Simulation summary

Compound & Symmetry & System & Functional & EA [eV] \\
\hline
cesium potassium zinc arsenide CsKZn$_2$As$_2$ & No. 164 & (11$\bar{2}$0) surface plane, 8.4-Å-thick slab & PBEsol & 2.41 \\
barium magnesium oxide BaMgO$_2$ & No. 129 & (1 0 0) surface plane, 11.8-Å-thick slab & r2SCAN+D4 & 0.91 \\